| compound | case | method | remark | E_t − E_v (+1/0), a-InGaZnO4 [eV] |
|---|---|---|---|---|
| O-vacancy defect near the interface of an amorphous Al2O3 film on amorphous InGaZnO4 | 6.4 Å deep in a-InGaZnO4, measured from interface 1 | DFT-HSE06 | one site in one model; a metastable level; the glass itself may hold the carrier; this method missed its lab check | 2.41 |